{"compound": "CaFAt", "space_group": "P4/nmm, No. 129", "system": "freestanding sheet, 1 layer", "method": "HSE06+D3", "ionisation energy [eV]": 6.32}
{"compound": "SnCa₂S₄ (100) surface", "space_group": "Pbam, No. 55", "system": "10.6 Å film", "method": "HSE06 hybrid DFT", "ionisation energy [eV]": 6.02}
{"compound": "β-AlLiH₄ (001) surface", "system": "10.4 Å film", "method": "HSEsol", "ionisation energy [eV]": 7.23}
{"compound": "InSbSeTe2", "system": "neutral Se vacancy in a sheet, 35-atom cell", "method": "HSE06 hybrid DFT", "remark": "doubtful", "ionisation energy [eV]": 5.48}
{"compound": "Co₄SrGe₆", "system": "(001)-oriented film, about 8 Å thick (on the ordered crystal's own axes)", "method": "OFR2", "ionisation energy [eV]": 4.30}
{"compound": "Ti2TeSe6", "space_group": "C2/m", "system": "sheet, 2 layers", "method": "HSE06+D3(BJ)", "ionisation energy [eV]": 5.61}
{"compound": "Tl₄SSe (010) surface", "space_group": "C2/m, No. 12", "system": "4.4 Å film", "method": "r2SCAN meta-GGA", "ionisation energy [eV]": 4.52}
{"compound": "SnGe₄S₄Te (11-20) surface", "space_group": "R3m, No. 160", "system": "5.8 Å film", "method": "HSE06 hybrid DFT", "ionisation energy [eV]": 4.86}
{"compound": "Al2PAs", "system": "(110) film, about 8 Å thick", "method": "DFT (PBEsol)", "ionisation energy [eV]": 5.59}
{"compound": "As₄S₃Te₃", "system": "substitutional Se on the Te site (6-fold site) in a sheet, 1 in 6", "method": "PBEsol+D3(BJ)", "remark": "doubtful", "ionisation energy [eV]": 5.93}
{"compound": "CdMgTe₂ (110) surface", "space_group": "Pmn2₁, No. 31", "system": "11.9 Å film", "method": "vdW-DF3-opt1", "ionisation energy [eV]": 5.75}
{"compound": "MgTeMoO₆", "system": "substitutional Ta on the Mo site in a sheet, 1 in 4", "method": "r2SCAN meta-GGA", "ionisation energy [eV]": 7.94}
{"compound": "AgRaSF (100) surface", "space_group": "P4/nmm, No. 129", "system": "4.3 Å film", "method": "DFT (PBEsol)", "ionisation energy [eV]": 3.97}
{"compound": "Ca₂SiO₄ (001) surface", "space_group": "C2/c, No. 15", "system": "8.9 Å film", "method": "r2SCAN+rVV10", "ionisation energy [eV]": 6.74}
{"compound": "AuLa₃S₆ (110) surface", "space_group": "P-1, No. 2", "system": "14.2 Å film", "method": "r2SCAN meta-GGA", "remark": "doubtful: the cells may differ in a second way, such as a distortion that only some of them made, so their differences needn't come from the stated change", "ionisation energy [eV]": 5.66}
{"compound": "GaSe", "system": "substitutional S on the Se site (site 1 of 3) in a sheet, 1 in 18", "method": "DFT (PBEsol)", "ionisation energy [eV]": 5.57}
{"compound": "ScOCl", "space_group": "Pmmn, No. 59", "system": "freestanding sheet, 1 layer", "method": "rVV10", "ionisation energy [eV]": 8.40}
{"compound": "ZnHg₂STe₂ (11-20) surface", "space_group": "P3m1, No. 156", "system": "4.4 Å film", "method": "DFT (PBEsol)", "ionisation energy [eV]": 5.34}
{"compound": "Hg₂Cd₂MgTe₅ (010) surface", "space_group": "Imm2, No. 44", "system": "9.2 Å film", "method": "optB88-vdW", "ionisation energy [eV]": 5.37}
{"compound": "HfZnN₂ (11-20) surface", "space_group": "R-3m, No. 166", "system": "6.6 Å film", "method": "DFT (PBEsol)", "ionisation energy [eV]": 4.47}
{"compound": "Mg2ZnN2", "space_group": "I4/mmm", "system": "(110) surface, 13.3 Å film", "method": "TASK", "ionisation energy [eV]": 4.11}
{"compound": "CaCO₃-IIIb (001) surface", "system": "12.4 Å film", "method": "DFT-LDA", "ionisation energy [eV]": 6.10}
{"compound": "ZnCaPH (11-20) surface", "space_group": "R-3m, No. 166", "system": "4.0 Å film", "method": "HSE06 hybrid DFT", "ionisation energy [eV]": 4.88}
{"compound": "MgLiH₃ (11-20) surface", "space_group": "R-3, No. 148", "system": "7.4 Å film", "method": "WC", "ionisation energy [eV]": 5.30}
{"compound": "GaAl2As3", "space_group": "Pmn21", "system": "(100) surface, 4.0 Å film", "method": "HISS", "ionisation energy [eV]": 6.26}
{"compound": "Al₄GaAsSb₄ (100) surface", "space_group": "Imm2, No. 44", "system": "8.6 Å film", "method": "r2SCAN meta-GGA", "ionisation energy [eV]": 5.16}
{"compound": "ZnCd₄S₅ (11-20) surface", "space_group": "R3m, No. 160", "system": "6.1 Å film", "method": "HISS", "ionisation energy [eV]": 6.84}
{"compound": "BaSbAsO₆ (11-20) surface", "space_group": "P312, No. 149", "system": "7.7 Å film", "method": "HSE06 hybrid DFT", "ionisation energy [eV]": 7.99}
{"compound": "GeSe", "system": "substitutional Al on the Ge site in a sheet, 3.7% Al", "method": "r2SCAN meta-GGA", "remark": "doubtful", "ionisation energy [eV]": 4.93}
{"compound": "MoCaO₄ (110) surface", "space_group": "I4₁/amd, No. 141", "system": "5.2 Å film", "method": "MS1", "ionisation energy [eV]": 7.75}
{"compound": "12H-CdI2", "space_group": "P-3m1", "system": "sheet, 2 layers", "method": "HSEsol", "ionisation energy [eV]": 7.00}
{"compound": "ZnCd₂S₂Te (100) surface", "space_group": "Imm2, No. 44", "system": "4.1 Å film", "method": "r2SCAN meta-GGA", "ionisation energy [eV]": 5.73}